First-principles data

## Zn2Al3GaSe4S4 (space group P222)
HSE06 hybrid DFT results
remark: doubtful: it includes the strain energy of another functional's geometry
ΔE_mix vs. P4̄2m ZnGa₂Se₂S₂ and P4̄2m ZnAl₂Se₂S₂: -8.843 meV per atom